First-principles data

1. rhombohedral magnesium hafnium zirconium oxide Mg2HfZrO6 (R3, no. 146): PBE (remark: doubtful) hole mass (harmonic mean over directions) 2.671 m_e